Computed values

Se$_{16}$O$_{31}$ [P1], gap: HSE06, wavelength: 589, thickness: 500
functional: r2SCAN+rVV10 with independent particles and HSE06's gap, at long wavelengths
static refractive index in the independent-particle approximation: 2.13
static birefringence Δn (IPA): 0.315

K$_{2}$AgSbO$_{4}$ [P4/mmm], (100) facet
functional: r2SCAN
IP: 3.97 eV

LiCu4Cd10Ga5S20 [I-4], In on Cd's site
functional: the study of a defect (r2SCAN, against HSE06's band edges, with one trapped carrier's self-interaction removed)
mid-gap defect formation energy in the most favourable chemical-potential limit: -0.04 eV

YNi$_{4}$Ge [P$\bar{6}$m2], (11$\bar{2}$1) facet
functional: r2SCAN
molecular NH$_{3}$ adsorption energy (DFT, r2SCAN): -1.19 eV

AgMo$_{7}$Te$_{3}$Se$_{11}$ [R3]
functional: r2SCAN+rVV10
shear modulus of elasticity: 23 GPa
Young modulus: 57 GPa

ZnBeSnGeN4 [Pc], (230) surface
functional: r2SCAN
remark: may be polar
specific surface energy: 1.84 J/m2

YPdSb [Pnma], (210) facet
functional: r2SCAN+rVV10
specific surface energy: 1.08 J/m2

Ba$_{15}$LaAcSn$_{15}$O$_{48}$ [P1]
functional: B3LYP
ΔH$_{f}$: -2.35 eV/atom

Na$_{2}$HfGeO$_{5}$ [P2$_{1}$2$_{1}$2$_{1}$], fluorine-for-oxygen substitution (FO)
functional: the study of a defect in HSE06 (on r2SCAN+rVV10's structures)
HSE06 defect acceptor level above the VBM: 4.15 eV
HSE06 energy separation between the deepest defect level and the nearest band edge: 0.89 eV
HSE06 dopant donor ionization energy E$_{C}$ − E$_{D}$: 0.89 eV

NdCuO$_{3}$ [Pnma]
functional: r2SCAN+U
shear modulus of elasticity: 56 GPa
Young modulus: 146 GPa

Ti35N36 [P-31m]
functional: r2SCAN
cell volume per atom: 9.6 Å³ per atom

PbCu$_{4}$Co$_{6}$Mn$_{2}$O$_{16}$ [C2/m]
functional: r2SCAN+U
maximum local moment m$_{max}$: 2.62 μB
magnetization: 0.00 T
energy change from FM to the most stable non-FM ordering: -4 meV per magnetic atom

Pt7Te13 [P3], (0001) surface, slab: large
functional: the study of adsorption in BEEF-vdW (on RPBE's structures)
standard deviation of the hydrogen adsorption energy over the BEEF-vdW ensemble: 0.09 eV
Bayesian error estimate for the OOH adsorption energy (BEEF-vdW): 0.39 eV
σ$_{BEEF}$-vdW(ΔE$_{ads}$(H) − ΔE$_{ads}$(OOH)): 0.40 eV

La2RuAl3 [P63/mmc], (11-22) surface
functional: r2SCAN
vacuum work function: 3.15 eV

Ti3VRe2O [Fd-3m], (311) surface
functional: r2SCAN
specific surface energy: 2.76 J/m2

In$_{6}$AlAs$_{7}$ [R3]
functional: HSE06
calculated lowest direct bandgap: 0.77 eV
calculated SOC-corrected band gap: 0.65 eV